Calculated properties

[GGA-PBEsol] Rb2Nb40Sb11Te4I2 (Imm2): density = 7.93 g/cm³, energy above competing phases = 41 meV/atom, states at Fermi level = 0.43 per eV per atom
[r2SCAN meta-GGA] Sc2Ti3C2N3 (I4/mmm): density = 4.75 g/cm³, energy above competing phases = 53 meV/atom, cohesive energy = 6.79 eV/atom, states at Fermi level = 0.17 per eV per atom